RPBE ΔSCF on r2SCAN+rVV10 geometries predicts that a C atom (in C8H13Pt; bonded to 3 H and Pt; C-Pt 2.05 Å) of the adsorbed product of the step Pt(MeCp)Me3 → Pt(MeCp)Me2* + Me* on bare Rh(111) (coverage 1.01 per nm²) (remark: its lab check passed, but had no case like this; the product may have lower forms; a charge-transfer final state, so the main line may lie higher) has a core-level C 1s binding energy (from the Fermi level, calibrated to one measured line) of 283.41 eV.

harmonic transition-state theory on optB88-vdW//rev-vdW-DF2 gives SiH3N(CH3)2* → SiH2N(CH3)2* + H* on I-precovered, Si-terminated tetragonal MoSi2(112) (5.6 I/nm²) (lateral cell area: 1.24 nm²) (remark: the same calculation in rev-vdW-DF2 missed its lab check on clean surfaces' barriers; the surface itself rearranges; the layer rearranges into a higher form than its reference, and a lower one may exist; the search may have missed a lower arrangement of the layer; any barrier to entering the layer is left out; may be too fast, as any rise to the separated fragments isn't counted) a log10 of the reaction probability per collision from the gas (300 °C, if the layer doesn't block it) of -8.3.

LAK on r2SCAN geometries gives an O atom (neighbours Ga at 1.83 Å (which has 4 O), Zn at 1.96 Å (4 O), Zn at 2.10 Å (5 O), Zn at 2.19 Å (3 O); 2.8 Å from the defect) at interstitial H (charge -1; as H on metal; nearest metals Zn at 1.6 Å, Zn at 1.6 Å, Ga at 2.7 Å, Ga at 3.0 Å and Ga at 3.4 Å) in amorphous gallium zinc oxide with an atomic Ga:Zn ratio of 1:1 (remark: such values missed their lab check; a learned potential made the glass; usually not the lowest form at this charge; includes a lasting rearrangement of the glass) a quadrupole coupling C_Q of ¹⁷O of 2.36 MHz and a field-gradient asymmetry η of 0.60.

PBEsol ΔSCF on r2SCAN+rVV10 geometries predicts that a surface Ta atom (bonded to 3 N, and to O of the adsorbate; level with the adsorbate-free surface's top heavy atom; one of 2 alike) beside reacted HCOOH (split into CH2O (on Ta) and O (on Ta)) on bare θ-TaN(0001), ending in Ta (adsorption density 1.12 nm⁻²) (remark: its lab check passed, but had no case like this; the surface is metastable, as it has a lower form; other products may be lower) has a core-level Ta 4f7/2 binding-energy shift (relative to the substrate's own line) of -0.40 eV.

r2SCAN predicts that a Si vacancy near the interface of HfO2/SiO2 on Si(001) (1.7 Å into the Si from interface 1, the upper (001) face of Si against SiO2, at a site bonded to 4 Si) (remark: one site in one model; a nearby site is lower; a lower state of another sort isn't counted; the defect moves or rebonds away from this site; includes a wider rearrangement of the stack; the same calculation in HSE06 missed its lab check) has a transition level above valence band of Si (+1/0) of 0.04 eV.

r2SCAN+rVV10 predicts that Al/Ta(110), single adatom at a close-packed step (remark: this method missed its lab check on barriers; the slab's magnetism may be an artefact) has a hopping barrier along the step's foot of 0.397 eV.

PBE0-D3(BJ) on r2SCAN+rVV10 geometries predicts that the reaction Al-O + HCl → Al-Cl + H-O of one molecule with one Al-O bond in amorphous LaAlO3 (mean over 3 typical bonds) (remark: the same calculation in r2SCAN+rVV10 missed its lab check on reaction energies; a learned potential made the glass; the search is unsure in glasses with a metal; many such bonds gave no path; at some sites the attacked bond doesn't fully break; at some sites it includes a lasting rearrangement of the glass) has a reaction energy (from the free gas and the empty glass, negative if favourable) of 0.63 eV.

HSE06 predicts that the Mg-Li pair (MgGa–LiGa) in wurtzite GaN (lowest-energy structure taken separately for each charge) (remark: the pair may not be bound; not checked against measurements) has a change in formation energy at a hydrostatic volume change of -1.5% (charge -3, Fermi level at the valence band top) of 108 meV, a change in formation energy at a hydrostatic volume change of +1.5% (charge -3, Fermi level at the valence band top) of -120 meV, a change in formation energy at -2% biaxial strain in the (001) plane (charge -3, Fermi level at the valence band top) of 52 meV, a change in formation energy at +2% biaxial strain in the (001) plane (charge -3, Fermi level at the valence band top) of -601 meV, a change in formation energy at -1% strain under uniaxial stress along [100] in the most favourable orientation (charge -3, Fermi level at the valence band top) of -100 meV and a change in formation energy at +1% strain under uniaxial stress along [100] in the most favourable orientation (charge -3, Fermi level at the valence band top) of -138 meV.

G0W0@ωB97X-D3(BJ)//ωB97X-D3(BJ) predicts that gaseous SiEt(OMe)2 (name: ethyldimethoxosilicon) (remark: not checked against measurements) has a binding energy of occupied level 19 (counted from the highest, with levels of like energy grouped) of 22.5 eV, a binding energy of occupied level 20 (counted from the highest, with levels of like energy grouped) of 24.1 eV, a binding energy of occupied level 21 (counted from the highest, with levels of like energy grouped) of 30.9 eV and a binding energy of occupied level 22 (counted from the highest, with levels of like energy grouped) of 31.4 eV.

rev-vdW-DF2 gives the band of the bend of OH bonded to two Hf (the lower in wavenumber of 2 such; 2 modes per cell) at the reacting site before the step O-H* + SiCl4 → O-SiCl3* + HCl on hydroxylated monoclinic HfO2(-111) with terminal and bridging OH densities of 2.3 and 2.3 nm⁻² respectively (A_cell = 1.3 nm²) (remark: not checked against measurements) an infrared intensity (per cell, field normal to the surface) of 49 km/mol.

PBEsol gives wurtzite GaN alloyed with Be and Ti at 12.5% and 12.5% of the cation sites, respectively (zero stress, single Ga36Be6Ti6N48 SQS, homogeneous polarization switching via the nonpolar h-BN-like phase) (remark: not checked against measurements) a switching barrier of 317.5 meV per formula unit, an energy of the reversed state relative to the start, with the dopants left in place of 1.1 meV per formula unit and a spontaneous polarization (half the charge switched along c) of 133.9 μC/cm².

HSE06 on r2SCAN geometries gives the recoil ejection of Al(OH) from the surface of AlN(0001) surface with OH on 75 % of the outermost Al atoms and H2O on the remaining 25 % (whole Al(OH) group kicked along the outward surface normal, 3 Al–N bonds to the surface, group's Al atom 2.28 Å below the topmost atom, 1.00 nm² cell, 0 K) (remark: not checked against measurements) a frozen-atom removal energy (to take neutral Al(OH) far away with every atom frozen) of 9.66 eV.

r2SCAN+rVV10 gives an MFM capacitor at 0 V (ferroelectric: Pca21 Hf0.5Zr0.5O2 (111), both electrodes: Pt (111)) (6 cation planes thick, ordered alloy, fcc Pt strained to fit the film, abrupt single-domain model, polarization counted from cubic fluorite, with 1 O added for each outermost cation at its top interface, polarized away from the top interface, planes counted from the interface that the polarization points away from) (remark: not checked against measurements; an electrode reconstructed) a density of states at the Fermi level in cation plane 1 of 0.012 per eV per cation, a density of states at the Fermi level in cation plane 2 of 0.00089 per eV per cation, a density of states at the Fermi level in cation plane 3 of 4.8e-05 per eV per cation, a density of states at the Fermi level in cation plane 4 of 0.00011 per eV per cation, a density of states at the Fermi level in cation plane 5 of 0.0020 per eV per cation and a density of states at the Fermi level in cation plane 6 of 0.031 per eV per cation.

r2SCAN predicts that an O atom (bonded to 1 Ga and 2 Zn; 2.80 Å from the defect) at an O vacancy (charge 0; the missing O was bonded to 2 Ga and 1 Zn; nearest metals Zn at 1.5 Å, Ga at 1.6 Å, Ga at 1.8 Å, Ga at 3.1 Å and Ga at 3.3 Å) in amorphous Ga-Zn oxide (Ga:Zn = 2:1) (remark: not checked against measurements; a learned potential made the glass; with the core hole its sign may differ) has an initial-state O 1s binding-energy shift (relative to its element's mean in the defect-free film) of -0.61 eV and an initial-state O 1s binding-energy shift (relative to the same atom without the defect) of 0.03 eV.

harmonic transition-state theory on r2SCAN+rVV10//rev-vdW-DF2 predicts that the Zr(CH3O)(CH3)* → Zr(CH3)* + CH3O* step on the Si-terminated ZrSi2(021) slab (bulk axes ordered c < a < b) (remark: the same calculation in rev-vdW-DF2 missed its lab check on barriers; the barrier may be too low, as DFT didn't follow the whole path) has a log10 of the forward rate constant in s⁻¹ (200 °C) of 2.8, a log10 of the forward rate constant in s⁻¹ (300 °C) of 4.6, a log10 of the forward rate constant in s⁻¹ (400 °C) of 5.9 and a log10 of the backward rate constant in s⁻¹ (300 °C, per site at unit coverages) of 4.6.

HSE06 on r2SCAN+rVV10 geometries gives wurtzite Al0.67Sc0.33N alloyed with Ca and Si at 8.33% and 8.33% of the cation sites, respectively (σ = 0, single SQS configuration, Al24Sc16Si4Ca4N48) (remark: this method missed its lab check) a calculated band gap (counting any defect levels) of 3.45 eV.

PBEsol on r2SCAN+rVV10 geometries predicts that a shorted capacitor of wurtzite Al0.67Sc0.33N (0001) between Ti-ended TiN(111) electrodes (8 cation planes thick, ordered alloy with zigzag chains of the rarer cation, rock-salt TiN strained to fit the film, abrupt single-domain model, with 1 N removed and 1 O added for each outermost cation at its top interface, polarized toward the top interface) (remark: not checked against measurements; the electrode is strained by up to 5.6%; includes any change in the interface's reconstruction) has an energy change from the stoichiometric interface (relative to N2 and O2 at 0 K, uncorrected) of -2.43 eV per N replaced.

r2SCAN+rVV10//rev-vdW-DF2 gives atomic O coadsorbed with 7.2 preadsorbed Cl atoms per nm² on Mo(321) (lateral cell area: 1.11 nm²) (remark: the same calculation in rev-vdW-DF2 missed its lab check on clean surfaces) a formation energy (against H2O(g) and H2(g)) of -1.44 eV and a change in adsorption energy from the clean surface (positive if weaker) of 0.50 eV.

r2SCAN ΔSCF gives a substitutional Rh atom (RhC) in C in Fd-3m, cubic (charge -1, atom: C with 3 C at 1.43 to 1.51 Å and 1 Rh at 1.83 Å, 1.8 Å from the defect) (remark: such values missed their lab check; the ground state's spin is unsure; one k-point can split like atoms by about 0.3 eV) a core-level C 1s binding-energy shift (relative to the perfect crystal) of -3.44 eV, an initial-state part of the C 1s shift (relative to the perfect crystal) of -2.98 eV and a final-state (screening) part of the C 1s shift (relative to the perfect crystal) of -0.46 eV.

HISS gives Ge_Hf point defect close to the interface of amorphous HfO2 on amorphous SiO2 (0.1 Å into the amorphous HfO2 from interface 2, at a site bonded to 7 O, Fermi level at the VBM of amorphous HfO2, against Ge and hcp Hf) (remark: one site in one model; not converged with the cell's size; a hybrid's energy for a metal is a doubtful reference; not checked against measurements) a formation energy (charge +1) of 6.46 eV.

r2SCAN predicts that Mo on Ga's site in beta-Ga2O3 in C2/m (on the Ga site with 6 O neighbours at a mean 2.00 Å, net spin 2 μB at charge +1 and 3 μB at charge 0) has a mass-weighted displacement ΔQ between the charge states (+1/0) of 1.45 amu^½ Å and a largest displacement of an atom between the charge states (+1/0) of 0.11 Å.

PBEsol predicts that the band of the twist of CH2 bonded to C and N (one mode per cell) at the reacting site after the step Ge-H* + Hf(NEtMe)4 → Ge-NEtMe* + HfH(NEtMe)3 on H-terminated Ge(100)-(2×1) (one H per dimer atom) (A_cell = 1.3 nm²) (remark: not checked against measurements; the product may have lower forms; rough, from few k-points) has an infrared intensity (per cell, summed over both in-plane directions) of 28 km/mol.

ωB97M-V//r2SCAN+rVV10 gives GaMe3 adsorbed on Si(100)-(2×1), with one Br on each dimer atom (coverage 0.85 per nm², reacted: split into GaC2H6Br (with Br from the surface, unbound) and CH3 (on Si), 1 Ga-C bond opened) (remark: not checked against measurements; other products may be lower) a reactive adsorption energy from the gas (negative if exothermic) of -1.36 eV.

r2SCAN on HSE06 geometries predicts that Y on Al's site next to interstitial H in α-Al2O3 in R-3c (charge 0, spin 1/2, about C1 symmetry, nucleus: O with 4 Al at 1.87 to 2.01 Å and 1 H at 2.01 Å, 2.01 Å from the atom with the most spin) (remark: this charge is never the stable one; in a test radical the isotropic part was over 25% off the all-electron value) has an isotropic ¹⁷O hyperfine coupling a of -46.0 MHz and an axial ¹⁷O hyperfine coupling b (A∥ = a + 2b) of -10.3 MHz.